GaNb2O5 (P21/m) by r2SCAN => density ρ 4.38 g/cm3, formation energy with respect to competing phases 149 meV atom⁻¹, atomisation energy per atom 6.13 eV/atom
(113)-oriented Nb6O surface (P42/mnm, no. 136) by r2SCAN => workfunction 4.3 eV
Sc6Tl2N3S2 (P-3m1, no. 164) by r2SCAN => density ρ 6.23 g/cm3, formation energy with respect to competing phases 61 meV atom⁻¹, atomisation energy per atom 5.40 eV/atom, DOS at the Fermi level 0.35 per eV per atom
Cs2K2Mg3F10 (I4/mmm), wavelength: 589 by HSE06 => refractive index n at 589 nm from the HSE06 band structure 1.48, birefringence Δn (λ = 589 nm, HSE06 bands) 0.002
Ni4Zn2AlGe (I4/mmm) by r2SCAN => density ρ 8.23 g/cm3, formation energy with respect to competing phases 29 meV atom⁻¹, atomisation energy per atom 3.95 eV/atom, DOS at the Fermi level 0.49 per eV per atom
InAgTe2 (Pna21, no. 33) by HSE06 => calculated smallest direct gap 1.06 eV; vs expt.: InAgTe2 (I-42d): smallest direct gap 1.12 eV (300 K, absorption)
KSr2Ni5Ge5 (P4/nmm) by r2SCAN+rVV10 => density ρ 5.93 g/cm3, formation energy with respect to competing phases 32 meV atom⁻¹, atomisation energy per atom 4.26 eV/atom, DOS at the Fermi level 0.62 per eV per atom
Ga6AuBr6Cl5 (P1, no. 1) by r2SCAN+rVV10 => magnetic moment per atom 0.0 μ_B/atom